PBEsol ΔSCF on r2SCAN geometries run on zinc-blende GaAs in F-43m, P on Ga's site, charge +2, atom: As with 1 P at 2.38 Å and 3 Ga at 2.53 Å, 2.4 Å from the defect (remark: such values missed their lab check; one k-point can split like atoms by about 0.3 eV; less sure, as charge may have moved towards the hole) finished: As 3d core-electron binding energy shift (ΔCEBE) relative to the pristine lattice = 1.03 eV
PBEsol ΔSCF on HSE06 geometries run on As-terminated In0.5Ga0.5As(001) capped with Al2O3, As atom (bonded to 1 Al at 2.42 Å, 1 As at 2.52 Å, 1 Ga at 2.64 Å and 1 In at 2.66 Å; 1.3 Å into the In0.5Ga0.5As from the interface) in a stack (remark: atoms' shifts narrowly missed their lab check; one small model of the interface; the alloy is an ordered stand-in) finished: ΔBE(As 3d) vs. the In0.5Ga0.5As interior mean = 0.03 eV, As 3d BE shift due to initial-state effects, relative to the average BE inside the In0.5Ga0.5As = -0.04 eV, screening contribution to the As 3d binding energy shift relative to the average in the In0.5Ga0.5As interior = 0.07 eV